Computed values

Q: What does r²SCAN give for Sn incorporated on the Al sublattice (site 1 of 3) in ordered In$_{0.625}$Al$_{0.375}$As (R3m) (1 in 9)?
A: The lattice constant a is 4.228 Å, the unit-cell edge length c is 82.61 Å, the avg. dopant–NN distance (4 neighbors) is 2.728 Å and the relative variation of the volume per atom is 1.408 %.

Task: estimate the r²SCAN result for Mg incorporated on the Bi sublattice in BiGaO$_3$ (Pmc2$_1$) (1 in 6).
Answer: lattice constant a 3.466 Å, length of lattice vector b 5.883 Å, unit-cell edge length c 6.502 Å, avg. dopant–NN distance (6 neighbors) 2.193 Å and relative variation of the volume per atom 3.085 %

Task: estimate the r²SCAN result for Os substituting for Ru in RuRh5Ni2 (I4/mmm) (1 in 4).
Answer: lattice constant a 5.318 Å, unit-cell edge length c 7.444 Å, avg. dopant–NN distance (12 neighbors) 2.642 Å and relative variation of the volume per atom 0.015 %

Task: estimate the r²SCAN result for Sn incorporated on the Sb sublattice (site 5 of 6) in In$_3$Ga$_2$AlSb$_6$ (Pmm2) (1 in 12).
Answer: lattice constant a 4.488 Å, length of lattice vector b 4.440 Å, unit-cell edge length c 19.30 Å, avg. dopant–NN distance (4 neighbors) 2.743 Å and relative variation of the volume per atom 0.045 %

Q: What does r²SCAN give for Ta$_6$Mo (I4/mmm)?
A: The lattice constant a is 3.269 Å and the unit-cell edge length c is 23.10 Å.

Q: What does GGA-PBEsol give for a (100) film of Nb$_4$SiBi$_2$ (about 10 Å thick (on the ordered crystal's own axes))?
A: The lattice constant a is 4.919 Å, the length of lattice vector b is 10.52 Å, the mean distance to the closest neighbouring atom is 2.643 Å and the vertical distance between the top and bottom atoms is 9.165 Å.

Task: estimate the r²SCAN result for InGaB2As4 (P1).
Answer: lattice constant a 3.717 Å, length of lattice vector b 6.451 Å and unit-cell edge length c 6.687 Å

Q: What does r²SCAN give for In substituting for Si (next to 8 Nb and 2 Si) in TaNb4Si3 (C2/c) (1 in 12)?
A: The lattice constant a is 11.30 Å, the length of lattice vector b is 10.07 Å, the unit-cell edge length c is 5.139 Å, the avg. dopant–NN distance (10 neighbors) is 2.747 Å and the relative variation of the volume per atom is 1.966 %.

Task: estimate the r²SCAN result for Mo incorporated on the Co sublattice in CoNiSi (Pnma) (25% Mo).
Answer: lattice constant a 5.501 Å, length of lattice vector b 3.627 Å, unit-cell edge length c 6.893 Å, avg. dopant–NN distance (13 neighbors) 2.666 Å and relative variation of the volume per atom 9.513 %

Task: estimate the r²SCAN result for Br incorporated on the N sublattice in cubic Hf$_3$N$_4$ (1 in 16).
Answer: lattice constant a 7.002 Å, avg. dopant–NN distance (9 neighbors) 2.832 Å and relative variation of the volume per atom 13.71 %

Q: What does r²SCAN give for Ge substituting for In in Ni6In2N (Fm-3m) (1 in 8)?
A: The lattice constant a is 7.503 Å, the avg. dopant–NN distance (12 neighbors) is 2.576 Å and the relative variation of the volume per atom is -1.129 %.

Q: What does r²SCAN give for Na substituting for Sr in SrAg5 (F-43m) (1 in 4)?
A: The lattice constant a is 7.900 Å, the avg. dopant–NN distance (16 neighbors) is 3.248 Å and the relative variation of the volume per atom is -1.707 %.